DFT results

ordered Sn0.5Si0.5O2 (Pnc2)
functional: GGA-PBE
effective mass of electrons: 0.28 m_0